compound & symmetry & system & method & elastic stiffness coefficient c$_{44}$ [GPa] & ν$_{VRH}$ & longitudinal sound velocity v$_{l}$ (polycrystalline) [km/s] & v$_{t}$ (polycrystal) [km/s] & θ$_{D}$ from the mean sound velocity [K] \\
\hline
Ti$_{2}$Ni$_{4}$SnGa & P4/mmm & - & PET-OMat-S (machine-learned potential) & 42.32 & 0.382 & 5.050 & 2.205 & 309.4 \\
Ir3Ni2 & R-3m & - & PET-OMat-S (machine-learned potential) & 129.5 & 0.273 & 5.181 & 2.897 & 405.9 \\
SrMnAs & P4/nmm & at 4.5 GPa & PET-OMat-S (machine-learned potential) & 41.79 & 0.250 & 4.372 & 2.522 & 303.1 \\
TlSbSe$_{2}$ & R-3m & - & PET-OMat-S (machine-learned potential) & 24.25 & 0.285 & 2.955 & 1.619 & 174.2 \\
Al$_{2}$In$_{2}$CaSrTe$_{8}$ & P422 & - & PET-MAD-S 1.6 (machine-learned potential) & 14.72 & 0.266 & 3.035 & 1.715 & 174.2 \\
YPdSi & P63/mmc & - & PET-OMat-S (machine-learned potential) & 41.66 & 0.342 & 4.594 & 2.249 & 277.9 \\
Co$_{2}$AuSn$_{4}$ & R-3m & - & PET-OMat-S (machine-learned potential) & 43.32 & 0.322 & 3.906 & 2.001 & 246.2 \\
Ti6Ga2C & Fm-3m & - & PET-OMat-S (machine-learned potential) & 71.13 & 0.361 & 5.816 & 2.715 & 367.1 \\